DFT results

1. Sb₂S₃(100)/MgF₂(100): r2SCAN+rVV10 with HSE06 band edges valence offset (film less substrate) 5.14 eV, conduction offset (film less substrate) -2.71 eV
2. hexagonal MoS₂(0001) on top of MnO₂(110): r2SCAN+rVV10 work of separation 0.43 J/m², shortest distance across 3.01 Å, interface dipole -1.68 eV
3. amorphous GaYO₃/4H-SiC: dielectric-dependent PBE0 (remark: a learned potential made the glass) computed insulator gap 5.424 eV
4. NiSi₀.₅Ge₀.₅(010)/Si₀.₅Ge₀.₅(001) interface with Pt substituted for Ni, 1.62×10¹⁴/cm²: r²SCAN (remark: an idealized interface; this method failed its lab check) electron barrier 0.51 eV, hole barrier 0.09 eV
5. Ag(111) on a diamond-structured C(001) substrate: r2SCAN+rVV10 with HSE06 band edges electron barrier 4.22 eV
6. P42/mnm CoF2(101) on P63/mmc BaNiO3(10-10): r2SCAN+rVV10 work of separation 0.74 J/m², shortest distance across 2.12 Å, interface dipole 2.12 eV
7. NiSi₂(111) on top of Mo₂N(101): r2SCAN+rVV10 shortest distance across 2.43 Å, contact potential 1.05 eV
8. crystalline Cu on amorphous HfO2 with 7 O/nm² between them: r2SCAN with HSE06 band edges (remark: a learned potential made the glass; doubtful) hole barrier 2.326 eV
9. NiP/GaAs(100) stack: r²SCAN interface energy 1.26 J/m²
10. monolayer GaTe on VTe2: r2SCAN+rVV10 with HSE06 band edges (remark: this method failed a lab check: a barrier's change between two contacts, against spectra) electron barrier 1.214 eV, hole barrier 0.908 eV
11. YAlO₃(001) on top of body-centered cubic W(110): r2SCAN+rVV10 (remark: this method missed its lab check) static permittivity of the film's bulk crystal along the normal 17.1, electronic permittivity of the film's bulk crystal along the normal 3.94
12. ZrOs2 on AlN(000-1): r²SCAN interface energy 2.00 J/m²
13. YPt₃(111) on top of ScAlN₂(100) [wurtzite (11-20)]: r2SCAN+rVV10 (remark: this method failed a lab check: work of separation) work of separation 2.33 J/m²
14. TiB₂/Si(111) stack: r2SCAN with HSE06 band edges (remark: this method failed its lab check) electron barrier 0.41 eV, hole barrier 0.71 eV
15. LaCu2 on GaN(10-10): r2SCAN with HSE06 band edges (remark: this method failed its lab check) electron barrier 1.01 eV, hole barrier 2.14 eV
16. amorphous ZrO₂ covered by crystalline MoC, with 7 O/nm² at the interface: r²SCAN (remark: a learned potential made the glass; this method failed its lab check) effective work function 4.621 eV